DFT results

gaseous CHCl, name: chloromethylene; binary-encounter-Bethe (BEB) theory on Hartree-Fock orbitals with an ωB97M-V threshold (remark: not checked against measurements; a ground state's spin is unsure); electron energy at the peak of the ionisation cross section: 72 eV
gaseous 1,4-C6H4(NH2)2, name: 1,4-diaminobenzene; binary-encounter-Bethe (BEB) theory on Hartree-Fock orbitals with an ωB97M-V threshold (remark: not checked against measurements); electron energy at the peak of the ionisation cross section: 76 eV
gaseous SF6, name: sulfur hexafluoride; binary-encounter-Bethe (BEB) theory on Hartree-Fock orbitals with an ωB97M-V threshold (remark: not checked against measurements; its ionization threshold is unsure); electron energy at the peak of the ionisation cross section: 130 eV
gaseous Ge2, name: digermanium; binary-encounter-Bethe (BEB) theory on Hartree-Fock orbitals with an ωB97M-V threshold (remark: not checked against measurements); electron energy at the peak of the ionisation cross section: 42 eV
gaseous SiO, name: silicon monoxide; binary-encounter-Bethe (BEB) theory on Hartree-Fock orbitals with an ωB97M-V threshold (remark: not checked against measurements); electron energy at the peak of the ionisation cross section: 74 eV
gaseous (SiCl3)2O, name: hexachlorodisiloxane; binary-encounter-Bethe (BEB) theory on Hartree-Fock orbitals with an ωB97M-V threshold (remark: not checked against measurements); electron energy at the peak of the ionisation cross section: 75 eV
gaseous iPrNH2, name: isopropylamine; binary-encounter-Bethe (BEB) theory on Hartree-Fock orbitals with an ωB97M-V threshold (remark: not checked against measurements); electron energy at the peak of the ionisation cross section: 77 eV
gaseous (SiMe2OMe)2O, name: 1,3-dimethoxytetramethyldisiloxane; binary-encounter-Bethe (BEB) theory on Hartree-Fock orbitals with an ωB97M-V threshold (remark: not checked against measurements); electron energy at the peak of the ionisation cross section: 80 eV
gaseous StBu, name: tert-butanethiyl radical; binary-encounter-Bethe (BEB) theory on Hartree-Fock orbitals with an ωB97M-V threshold (remark: not checked against measurements); electron energy at the peak of the ionisation cross section: 72 eV
gaseous SF, name: sulfur monofluoride; binary-encounter-Bethe (BEB) theory on Hartree-Fock orbitals with an ωB97M-V threshold (remark: not checked against measurements); electron energy at the peak of the ionisation cross section: 83 eV
gaseous HiPr-fmd, name: N,N'-diisopropylformamidine; binary-encounter-Bethe (BEB) theory on Hartree-Fock orbitals with an ωB97M-V threshold (remark: not checked against measurements); electron energy at the peak of the ionisation cross section: 77 eV
gaseous EtOH, name: ethanol; binary-encounter-Bethe (BEB) theory on Hartree-Fock orbitals with an ωB97M-V threshold (remark: not checked against measurements); electron energy at the peak of the ionisation cross section: 83 eV
gaseous C2H6, name: ethane; binary-encounter-Bethe (BEB) theory on Hartree-Fock orbitals with an ωB97M-V threshold (remark: not checked against measurements); electron energy at the peak of the ionisation cross section: 74 eV
gaseous SiOCl2, name: dichlorooxosilicon; binary-encounter-Bethe (BEB) theory on Hartree-Fock orbitals with an ωB97M-V threshold (remark: not checked against measurements); electron energy at the peak of the ionisation cross section: 78 eV
gaseous CHF=CH, name: 2-fluorovinyl radical; binary-encounter-Bethe (BEB) theory on Hartree-Fock orbitals with an ωB97M-V threshold (remark: not checked against measurements); electron energy at the peak of the ionisation cross section: 91 eV
gaseous C2H3F, name: fluoroethylene; binary-encounter-Bethe (BEB) theory on Hartree-Fock orbitals with an ωB97M-V threshold (remark: not checked against measurements); electron energy at the peak of the ionisation cross section: 90 eV